Calculated properties

DFT-HSE06 gives Sc on Hf's site next to Ti on Hf's site in monoclinic HfO2 [P21/c] (remark: the host may rearrange around Sc_Hf(+1)) a binding energy (> 0 is attractive) for Fermi level at the host's own trapped hole's level of 0.03 eV.